DFT results

We ran HISS on a neutral Mn vacancy defect (VMn) in a sheet of MnMg2I6 (36-atom supercell) and found that its E_vac − E_CBM is 7.03 eV.

When B substituting for C (4-fold site) in GeSi3C3Sn [Amm2] (1 in 12) is calculated with r²SCAN, the unit-cell parameter a is 3.318 Å, the lattice parameter b is 6.921 Å, the length of lattice vector c is 9.855 Å, the mean distance between the dopant and its 2 nearest neighbours is 1.945 Å and the volume change per atom is 0.944 %.

We ran HSE06 on SnSi11 [C222] and found that its theoretical largest gap near EF is 0.992 eV and its theoretical energy gap between occupied and unoccupied states is 0.992 eV.

We ran r²SCAN on B4AlSb2PAs2 [Imm2] and found that its formation energy per atom is 0.08 eV per atom.